{"formula": "WOBr2/W(110) adsorption system", "xc": "rev-vdW-DF2", "remark": "some starts fell apart, so it may be short-lived", "shortest bond from adsorbate W to surface W [Å]": 2.52, "shortest bond from adsorbate Br to surface W [Å]": 2.79, "shortest bond from adsorbate O to surface W [Å]": 2.10, "longest W-Br bond length within the adsorbate [Å]": 2.62, "W-O bond length within the adsorbate [Å]": 2.12}